GGA-PBEsol predicts that Ti3IrSi4 in Pm has a lattice constant a of 4.899 Å, a lattice constant b of 3.766 Å, a lattice constant c of 6.138 Å and a β of the conventional cell of 91.59 °.
GGA-PBEsol predicts that monoclinic AlYSc$_{2}$Si$_{4}$O$_{14}$ in #5 (remark: doubtful) has a hole mass (harmonic mean over directions) of 2.801 m_e.
GGA-PBE predicts that MnP-type PtGe(100) surface in #62 (d$_{slab}$ = 5.7 Å) (remark: doubtful: it includes the strain energy of another functional's geometry) has a surface energy of 1.21 J/m².
GGA-PBEsol predicts that alpha-Li$_{3}$BN$_{2}$ has a calculated widest gap near the Fermi level of 3.403 eV and a calculated gap between filled and empty levels of 3.403 eV.